First-principles data

Crystal; System; Method; Remark; Alloy formation energy referenced to the corresponding Ga3TeSe2 and Ga3TeS2 sheets [meV atom⁻¹]
Ga6Te2SeS3; 2D slab; DFT-LDA; doubtful: it includes the strain energy of another functional's geometry; 1.045